Calculated properties

According to PBE, TiP-type MoC has a volume of 10.5 Å³/atom.